With transition-state theory on r2SCAN+rVV10, we obtain for the reaction RuO4 → RuO3* + O* at a full inhibitor layer of trichloro(propyl)silane (bound by Si(nPr)Cl3 → SiC3H7Cl2* + Cl*; 1.7 per nm²) on bare TiN(100) (1.78 nm² cell, gas at 10 Pa) (remark: not checked against measurements; its electronic state is in doubt; the product can fall back, so it assumes a further step that takes 1 s; with estimated vibrations) a log10 of the net rate per site in s⁻¹, ignoring competing reactions (150 °C) of -15.5, a log10 of the net rate per site in s⁻¹, ignoring competing reactions (250 °C) of -12.3 and a log10 of the net rate per site in s⁻¹, ignoring competing reactions (350 °C) of -10.2.